formula  space group  system  functional  remark  result
amorphous HfO2 with 6.7 OH per nm², then with OH replaced by Br at 3.3 per nm²  -  recoil ejection of Hf from the surface, Hf kicked along the outward surface normal with 22.43 eV, bonded by 5 Hf-O and 2 Hf-Br bonds, 3.55 Å beneath the topmost atom, 1.19 nm² supercell, T = 0 K, single trajectory  r²SCAN molecular dynamics  may be off, as the trajectory didn't conserve energy well; a learned potential made the glass  angle of its flight from the normal (as the HfBrO(OH) comes clear) 16 degrees; kinetic energy of its lateral motion (as the HfBrO(OH) comes clear) 0.10 eV; kinetic energy of its rotation and vibration (as the HfBrO(OH) comes clear) 2.62 eV; kinetic energy of the slab (as the HfBrO(OH) comes clear) 5.44 eV; largest displacement in the slab (as the HfBrO(OH) comes clear) 2.28 Å
ScAl7N8  Cm  interstitial Au, an ordered alloy  r²SCAN  the spin is unsure; a lower state may be missing  unpaired electrons (charge +3) 0.0; unpaired electrons (charge +1) 0.0; unpaired electrons (charge -1) 0.0; unpaired electrons (charge -2) 1; local moment on the Au atom (charge -2, in its PAW sphere) 0.09 μB
reaction Al(CH3)2Cl* → Al(CH3)Cl* + CH3* on Al-terminated γ-TiAl(110) precovered with 7.3 Br per nm²  -  supercell area of 1.37 nm²  harmonic transition-state theory on RPBE//rev-vdW-DF2  the surface itself rearranges; the layer has a lower arrangement that the search missed; the barrier may be too high, as the path starts above the reactants' lowest state; may include a further rebuilding of the surface; may be too fast, as any rise to the separated fragments isn't counted  log10 of the forward rate constant in s⁻¹ (200 °C) -3.2; log10 of the forward rate constant in s⁻¹ (300 °C) -0.7; log10 of the forward rate constant in s⁻¹ (400 °C) 1.1
bare Cu(100) surface  -  ordered monolayer of the phosphonic acid C6H6F9O3P (R-PO(OH)2 → RPO3H* + ½ H2, R = 1H,1H,2H,2H-perfluorohexyl)  rev-vdW-DF2  this kind of calculation missed its lab check  packing density with the lowest energy per molecule (out of 2.25, 2.63 and 3.16) 2.63 molecules/nm²
freestanding graphene  -  one impact of a neutral 15 eV Ar atom, normal incidence, impact parameters 1.10 and 1.11 Å to two top-layer C atoms, slab at 0 K, depth measured from the topmost host atom, positive inward  r²SCAN molecular dynamics  one trajectory, not a mean  gain in potential energy (at 86.9 fs) 6.56 eV; gain in potential energy (at 128.4 fs) 6.69 eV
As vacancy near the Al2O3/Ga-terminated GaAs(001) interface  -  1.7 Å inside GaAs from interface 1, the cation-terminated top GaAs (001) surface capped by Al2O3  r²SCAN  one site in one model; one charge is only metastable; the defect moves or rebonds away from this site; includes a wider rearrangement of the stack; the same calculation in HSE06 missed its lab check  transition level above valence band of GaAs (+3/+2) -0.79 eV; transition level above valence band of GaAs (-1/-2) 1.05 eV
Pd2Si  P-62m  C migration by the interstitial mechanism, in the fastest direction, along [001]  r²SCAN+rVV10 + harmonic transition-state theory on rescaled r²SCAN geometries and vibrations  not checked against measurements; one saddle of the network is mostly a move of host atoms, with an assumed prefactor; one hop wasn't confirmed by a DFT saddle, so a barrier may be higher  log10 of the diffusivity in m²/s (100 °C) -25.2; log10 of the diffusivity in m²/s (400 °C) -16.8; log10 of the diffusivity in m²/s (800 °C) -12.9; activation energy of diffusion (Arrhenius slope at 400 °C) 1.39 eV; log10 of the diffusion prefactor D0 in m²/s (400 °C) -6.4
gas-phase dissociative electron attachment e⁻ + GeCl2(PMe3) → GeCl(PMe3) + Cl⁻  -  -  CCSD(T)//ωB97X-D3(BJ)  not checked against measurements  thermochemical threshold energy at 0 K 0.43 eV
β-silicon nitride  #176  Tc on the Si site, charge 0, spin 1/2, about Cs symmetry, nucleus: Si with 4 N at 1.71 to 1.75 Å, 3.01 Å from the atom with the most spin, mean of 2 alike  HSE06  the isotropic part lacks core polarization  principal ²⁹Si hyperfine value (smallest in size) 0.53 MHz; principal ²⁹Si hyperfine value (middle in size) 2.14 MHz; principal ²⁹Si hyperfine value (largest in size) 2.95 MHz
zincite (zinc(II) oxide)  -  Ag on the Zn site adjacent to N on the O site, charge +3, spin 1/2, about Cs symmetry, nucleus: Ag with 2 O at 2.00 Å and 1 N at 2.04 Å, part of the defect, 2.04 Å from the atom with the most spin  HSE06  transition-metal guests' couplings missed their lab check; the orbital term is left out, and may be large  principal ¹⁰⁷Ag hyperfine value (smallest in size) 2.61 MHz; principal ¹⁰⁷Ag hyperfine value (middle in size) -10.3 MHz; principal ¹⁰⁷Ag hyperfine value (largest in size) -22.9 MHz; core-polarization part of the isotropic ¹⁰⁷Ag hyperfine coupling -3.93 MHz
amorphous phase of In-Ga-Zn-O with 10:1:1 cation stoichiometry  -  O atom (bonded to 3 In; 3.00 Å from the defect) at interstitial H (charge -1; as a hydroxyl; nearest metals In at 2.7 Å, In at 2.8 Å, Zn at 2.9 Å, In at 3.2 Å and In at 3.3 Å)  r²SCAN  such values missed their lab check; a learned potential made the glass; it may ionize in a larger cell; metals trap two of the electrons, and in HSE06 such forms are almost never as stable as charge +1  quadrupole coupling C_Q of ¹⁷O 4.02 MHz; field-gradient asymmetry η 0.55
alpha-aluminum oxide  #167  F on the O site adjacent to Hf on the Al site, defect charge +1, electron spin 1/2, point symmetry ~C1  DD-PBE0 on HSE06 geometries  -  net spin on all the Al atoms 0.14 electrons; net spin on all the F atoms 0.10 electrons; net spin on all the Hf atoms 0.54 electrons; net spin on all the O atoms 0.21 electrons